Simulation summary

According to r2SCAN+rVV10, the band of the rock of SiH3 bonded to Si (2 modes per cell) at the reacting site after the step SiH4(g) → SiH3* + H* (at two neighbouring top atoms (bare Si and bare Si)) on Si(111) with adsorbed H covering the rest of the surface (1.2 nm² cell) (remark: not checked against measurements; this method's intensities are noisy on Si and Ge, and weak ones by twofold or more; the product may have lower forms) has an infrared intensity (per cell, field normal to the surface) of 0.1 km/mol. According to r2SCAN+rVV10, the band of the antisymmetric N-H stretch of weakly hydrogen-bonded NH2 bonded to Si (the higher in wavenumber of 2 such; one mode per cell) at the reacting site after the step Mo(CO)6 → Mo(CO)5* + CO on β-Si3N4(0001) functionalized with NH2 at 6.0/nm² and NH at 6.0/nm² (1.5 nm² cell) (remark: not checked against measurements; the product may have lower forms) has an infrared intensity (per cell, field normal to the surface) of 16 km/mol. According to r2SCAN+rVV10, the band of the bend of OH bonded to Ru and Si (one mode per cell) at the reacting site after the step O-H* + Ru(EtCp)(dmpd) → O-Ru(EtCp)* + Hdmpd (dmpd = 2,4-dimethylpentadienyl) on alpha-cristobalite SiO2 (101) surface carrying 4.9 × 10¹⁴ single silanols/cm² (1.6 nm² cell) (remark: not checked against measurements; the product may have lower forms) has an infrared intensity (per cell, field normal to the surface) of 7.6 km/mol. At the r2SCAN+rVV10 level, the band of the antisymmetric Si-C stretch of CH3 bonded to Si (mixed with the rock of CH3 bonded to Si; 2 modes per cell) at the reacting site after the step O-H* + SiMe3(NMe2) → O-SiMe3* + HNMe2 on hydroxyl-covered (0001) face of alpha-Al2O3 with 15.3 bridged OH groups/nm² (1.4 nm² cell) (remark: not checked against measurements; the product may have lower forms) shows an infrared intensity (per cell, field normal to the surface) of 19 km/mol.